| Formula | Case | Functional | Remark | log10 k_f(200 °C) in s⁻¹ | log10 k_f(300 °C) in s⁻¹ | log10 k_f(400 °C) in s⁻¹ |
|---|---|---|---|---|---|---|
| the reaction Mo(N(CH3)2)4* → Mo(CH3NCH2)(N(CH3)2)3* + H* on Mo(321) precovered with 5.4 CH3 per nm² | 1.67 nm² cell | harmonic transition-state theory on RPBE//rev-vdW-DF2 | the layer rearranges into a higher form than its reference, and a lower one may exist; the search may have missed a lower arrangement of the layer; may be too fast, as any rise to the separated fragments isn't counted; the reactant is unbound in this method, so this means little | 8.5 | 9.4 | 10.0 |